DFT results

Task: estimate the r2SCAN with half a core hole result for an O atom (neighbours Ga at 1.93 Å (which has 6 O), Zn at 1.94 Å (5 O), In at 2.07 Å (5 O)) in amorphous form of InGaZnO₄ (defect-free, melt-quenched sample 5, broadened by 1 eV, energy scale aligned to the experimental peak of ZnO) (remark: such values missed their lab check; a learned potential made the glass).
Answer: O K-edge XANES onset energy at σ = 0.25 Mb 531.48 eV, center of gravity of the O K-edge absorption from 528 to 548 eV 538.93 eV, energy of the 1st of 2 peaks in the oxygen K-edge X-ray absorption spectrum 534.6 eV and position of the 2nd of 2 oxygen K-edge absorption peaks 541.1 eV